SnPt3Rh [Cmcm] by DFT (r2SCAN) -> saturation magnetisation μ_0M_s 0.10 T, electron spin polarisation at εF -8 %
CeLaTl2S4 [P2/m] by r2SCAN+rVV10 -> saturation magnetisation μ_0M_s 0.051 T
U6Co12Ge4C [Im-3m] by DFT (r2SCAN) -> saturation magnetisation μ_0M_s 0.074 T, electron spin polarisation at εF -17 %
Ba3Au [Cmcm] by r2SCAN+rVV10 -> saturation magnetisation μ_0M_s 0.032 T, electron spin polarisation at εF 36 %